1. uncovered (110) face of molybdenum, band of the rock of CH3 bonded to Mo and Si (mixed with the rock of CH3 bonded to Si; the higher in wavenumber of 2 such; one mode per cell) at the reacting site before the step F* + SiMe3* → SiMe3F (earlier: SiMe3F dissociates at its bond to F), 1.1 nm² cell: rev-vdW-DF2 (remark: not checked against measurements) infrared intensity (per cell, field normal to the surface) 29 km/mol
2. RhF4* → RhF3* + F* on C-precovered Al/Rh-terminated RhAl(110) (7.9 C/nm²), 1.01 nm² cell: harmonic transition-state theory on r2SCAN+rVV10//rev-vdW-DF2 (remark: the same calculation in rev-vdW-DF2 missed its lab check on clean surfaces' barriers; the surface itself rearranges; a bond is so stretched that an adsorbate may be little more than its pieces; the layer rearranges into a lower form than its reference; an adsorbed state may be short-lived; the layer rearranges into a higher form than its reference, and a lower one may exist; the layer has a lower arrangement that the search missed; counts from the reactant's rearranged layer; may include a further rebuilding of the surface; the layer is metastable; no saddle was found on the path; further bonds break past the saddle) log10 of the backward rate constant in s⁻¹ (300 °C, per site at unit coverages) -4.5
3. Al(CH3)3 adsorbed on Ru(10-15) precovered with 7.4 CH3 per nm², 1.35 nm² cell: RPBE//rev-vdW-DF2 (remark: the same calculation in rev-vdW-DF2 missed its lab check on clean surfaces; a bond is so stretched that an adsorbate may be little more than its pieces; the layer rearranges into a higher form than its reference, and a lower one may exist; an adsorbed state may be short-lived) adsorption energy (negative if bound) 1.28 eV
4. glassy Ta2O5, reaction Ta-O + H2S → Ta-SH + H-O of one molecule with one Ta-O bond, at one 1.94 Å bond picked for a low product, with the attacked Ta bonded to 6 O, and the leaving O to 2 Ta at an angle of 133° to the bond, with the molecule beside it, before it reacts: r2SCAN+rVV10 (remark: a learned potential made the glass; other bonds change too) distance from the attacked Ta to the leaving O 1.95 Å, distance from the attacked Ta to the molecule's S 3.63 Å, distance from the molecule's S to the transferred H 1.35 Å, distance from the leaving O to the transferred H 3.82 Å